Simulation summary

We ran HSE06 hybrid DFT on HfSi2C3 (space group Imm2) and found that its lattice parameter a is 3.206 angstrom, its length of lattice vector b is 9.866 angstrom, its unit-cell parameter c is 4.552 angstrom, its calculated density is 6.244 g/cm^3, its mean nearest-neighbor separation is 1.926 angstrom and its mean nearest-neighbour (NN) distance of hafnium for a coordination number of 4 is 2.161 angstrom.
When AgZn2InO4 (silver zinc indium oxide) (space group I-42m) is calculated with r2SCAN meta-GGA, the softest optical mode frequency at q = 0 (negative if unstable) is 50.53 1/cm.